Simulation summary

formula; space group; system; method; remark; result
gas-phase reaction SiMe3(O2CH) → SiMe3 + O2CH; -; -; a collision-limit estimate on r2SCAN-D4//PBE0-D3(BJ); not checked against measurements; "log10 of an upper bound on the high-pressure rate constant in s⁻¹ at 200 °C -32.6; log10 of an upper bound on the high-pressure rate constant in s⁻¹ at 300 °C -23.6; log10 of an upper bound on the high-pressure rate constant in s⁻¹ at 400 °C -17.3"
3C-silicon carbide; F4̄3m; gadolinium-for-carbon substitution (Gd_C), with the pure elements as reservoirs; HSE; "a lower state may be missing; the guest's 4f shell is frozen; not checked against measurements"; "ΔEf(q = +1) with the Fermi energy at the VBM 8.73 eV; ΔEf(q = 0) with the Fermi energy at the VBM 10.55 eV"
sapphire (alumina); -; hafnium-for-aluminum substitution (Hf_Al), charge +1, no free-carrier scattering, 1e20 defects/cm³, averaged over directions; r2SCAN + T-matrix and Boltzmann transport; "this method missed its lab check on dopants that give free carriers; the defect's scattering is probably a little low; may not be converged in the phonon mesh"; "thermal conductivity (lattice part, 200 K) 40.3 W m-1 K-1; thermal conductivity (lattice part, 400 K) 20.2 W m-1 K-1; thermal conductivity (lattice part, 600 K) 14.1 W m-1 K-1"
gas-phase ion-pair formation e⁻ + Co(acac)3 → Co(acac)2⁺ + acac⁻ + e⁻; -; acac: acetylacetonato; ωB97M-V//ωB97X-D3(BJ); not checked against measurements; thermodynamic threshold (T = 0 K) 6.85 eV
missing O atom with Cl added, near the boundary of amorphous SiO₂ on amorphous InGaZnO₄; -; 3.3 Å into the amorphous InGaZnO4 from interface 1; HISS; "one site in one model; includes a wider rearrangement of the stack; not checked against measurements"; "E_bind of Cl (isolated-atom reference, positive = stable against loss of the atom), same charge +1 with and without the atom 2.88 eV; energy required to remove the Cl atom to a free atom, with the Fermi level at the CBM of amorphous InGaZnO₄ 2.49 eV"
amorphous InGaZnO₄ with a low mass density of 5.24 g cm⁻³; -; "O atom (bonded to 1 In, 1 Ga and 1 Zn; to 2 In, 1 Ga and 1 Zn without the defect; 2.91 Å from the defect) at interstitial H (charge -1; as H on metal; nearest metals Ga at 1.6 Å, Ga at 2.5 Å, In at 2.7 Å, Ga at 3.2 Å and Ga at 3.8 Å)"; r²SCAN; "not checked against measurements; a learned potential made the glass; usually not the lowest form at this charge; without the cell's charged background, about 0.2 eV higher per unit of positive charge; with the core hole its sign may differ"; "initial-state oxygen 1s core-electron binding energy minus its mean value in the film without defects 0.39 eV; initial-state chemical shift of the O 1s XPS binding energy from the same atom's defect-free value -0.13 eV"
In₂O₃ in the amorphous state; -; "In atom (bonded to 4 O and 1 H; to 5 O without the defect; 2.03 Å from the defect) at interstitial H (charge -1; as H on metal; nearest metals In at 2.0 Å, In at 2.0 Å, In at 2.6 Å, In at 2.8 Å and In at 3.4 Å)"; r²SCAN; "not checked against measurements; a learned potential made the glass; usually not the lowest form at this charge; without the cell's charged background, about 0.2 eV higher per unit of positive charge; with the core hole its sign may differ"; "initial-state indium 1s core-electron binding energy minus its mean value in the film without defects 0.64 eV; initial-state chemical shift of the In 1s XPS binding energy from the same atom's defect-free value 0.25 eV"
HCOOH adsorbate on NH₂/NH-terminated β-Si₃N₄(0001) (6.0 NH₂ nm⁻², 6.0 NH nm⁻²); -; coverage 0.67 per nm², intact; r2SCAN+rVV10; -; "net Bader charge of the adsorbate -0.11 e; ΔE_vac on adsorption 0.45 eV"
loss of Br⁻ from gaseous SiBr₂I₂⁻ to give SiBrI₂; -; -; ωB97M-V//ωB97X-D3(BJ); not checked against measurements; dissociation energy D_0 2.04 eV
bare Al(100) following fluorine adsorption, 25.1 × 10¹⁴ cm⁻² F added; -; removal of one surface atom as AlF(g), 1.27 nm² cell; r2SCAN+rVV10; "not checked against measurements; a rebuilt layer, which a real surface needn't reach; an upper bound"; ΔE_removal at the most favorable site found, with any ligands drawn from the surface 4.66 eV
V_O defect in the interface region of a-HfO₂ on a-In₂O₃; -; 2.6 Å into the amorphous In2O3 from interface 2, total charge 0, reaction: the O vacancy + H2 → 2 H on its cations; r2SCAN + harmonic transition-state theory; "one path at one site in one model; may include a change elsewhere in the stack; only H's modes are counted; no tunnelling; not checked against measurements"; "H/D KIE for the reverse step at 125 °C 2.0; H/D KIE for the reverse step at 400 °C 1.6"
thermal ALD of Al3Ti on Al-terminated Al3Ti(110) from Ti(C6H6)2, then AlH(CH3)2; -; doses: 10 Pa for 2 s then 100 Pa for 10 s, with 5 s purges; a mean-field microkinetic model on RPBE//rev-vdW-DF2 (worse than guessing on published processes); "this model missed its lab check; the model has no sink for the precursor's carbon, so any that stays limits growth; the cycles deposit an excess of the co-reactant's metal, with solid C favoured; the co-reactant alone keeps depositing its own metal"; "net per-cycle Al growth at 300 °C 24000 atoms/nm²; net per-cycle Ti growth at 300 °C 0.00 atoms/nm²; net per-cycle Al growth at 400 °C 25000 atoms/nm²; net per-cycle Ti growth at 400 °C 0.00 atoms/nm²"
rock salt AlN with Sc on 50% of the cation sites; -; stress-free, one quasi-random Al24Sc24N48 cell; GGA-PBEsol; the same calculation in r2SCAN+rVV10 missed its lab check; energy difference from the wurtzite phase, E − E_wurtzite -145.4 meV per formula unit
the reaction H2O* → OH* + H* on Si-terminated C49-TiSi2(021) (axes a < c < b); -; -; rev-vdW-DF2; "this method missed its lab check; the surface itself rearranges"; "activation energy from the adsorbed reactant 0.19 eV; apparent activation energy relative to the gas-phase reactant -0.21 eV"
an O vacancy in amorphous In-Ga-Zn oxide (In:Ga:Zn = 1:4:1); -; mean over samples; r2SCAN + transition-state theory; "a learned potential made the glass; not checked against measurements"; Arrhenius Ea of defect diffusivity D, charge +2, 100–400 °C 1.37 eV
Mo (110), bare; -; "reaction [C5H14NSi]* + SiH2(NEt2)2 → NEt2* + [C5H14NSi]SiH2(NEt2)* (SiH2(NEt2)2 = bis(diethylamino)silane) at a full inhibitor layer of (dimethylamino)trimethylsilane (bound by SiMe3(NMe2) → SiC5H14N* + ½ H2; 2.0 per nm²), 1.54 nm² cell, gas at 10 Pa"; transition-state theory on optB88-vdW//r2SCAN+rVV10; "not checked against measurements; from a constrained structure, not a true saddle; with estimated vibrations"; log10 of the surface reaction rate constant relative to the adsorbed state, k in s⁻¹, T = 250 °C -21.4